Crystal & Case & Theory & Remark & Hf 4f7/2 binding energy (referenced to the vacuum level of the adsorbate-free surface, calibrated to one measured line) [eV] \\
\hline
OH-terminated m-HfO$_{2}$(001) (7.6 bridging OH nm⁻²) & surface Hf atom (bonded to 6 O, and to S of the adsorbate; 1.1 Å below the adsorbate-free surface's top heavy atom) beside intact adsorbed H2S, coverage 0.95 per nm² & PBEsol ΔSCF on r²SCAN+rVV10 geometries & its lab check passed, but had no case like this; its calibration, in a metal, may not carry over; less sure for a transition metal in a compound & 20.99 \\